* low-density amorphous InGaZnO$_4$ (5.53 g/cm³), In atom (neighbours O at 2.07, 2.14, 2.32 and 2.52 Å; H at 1.69 Å; nearest metal Zn at 3.17 Å; 1.69 Å from the defect) at an O vacancy holding two H (charge 0; as two H on metals; the missing O was bonded to 2 In and 2 Zn; nearest metals In at 2.0 Å, Zn at 2.2 Å, In at 2.3 Å, Zn at 2.5 Å and Zn at 3.5 Å): r2SCAN meta-GGA (remark: such values missed their lab check, which had only other elements; a learned potential made the glass) ¹¹⁵In NMR quadrupolar coupling parameter C_Q -612 MHz, asymmetry parameter η of the electric field gradient tensor 0.50